Compound	System	Functional	Result
clean mixed-dimer GaP(001)-(2×4) surface	reaction SiH4(g) → SiH3* + H* (dissociative adsorption; SiH3 goes to the P atom and H to the Ga atom) at the two atoms of one dimer (bare Ga and bare P), A = 2.36 nm² per surface cell	r2SCAN+rVV10	interatomic distance of the newly created Si-P bond in the reaction product 2.23 Å; interatomic distance of the newly created H-Ga bond in the reaction product 1.56 Å
bare Ge(001)-2×1 surface	reaction SiH2Cl2(g) → SiHCl2* + H* (dissociative adsorption; SiHCl2 goes to the P atom and H to the Ge atom) at the two atoms of one dimer (bare Ge and bare P), A = 2.56 nm² per surface cell	r2SCAN+rVV10	interatomic distance of the newly created Si-P bond in the reaction product 2.23 Å; interatomic distance of the newly created H-Ge bond in the reaction product 1.55 Å